Computed values

* α-quartz SiO<sub>2</sub>(0001) slab at a geminal hydroxyl coverage of 9.7 OH/nm², etch step (*O)SiCl3 + HCl(g) + H2O(g) → *OH + H2O(g) + SiCl4(g) (HCl breaking the last Si-O back bond, with H2O as the proton's relay; once the site has reacted with 1 HCl), 1.44 nm² supercell: HSE06-D3(BJ)//r2SCAN+rVV10 with a CCSD(T) cluster correction (remark: not checked against measurements; a proton is already shared or passed in the adsorbed state) co-adsorption energy of the two reactant molecules (negative if bound) -0.88 eV